First-principles data

Calculations on BaSrMgAs2 [Cmc21] with LDA yield a direction-averaged hole mass mh (harmonic mean) of 0.764 m₀.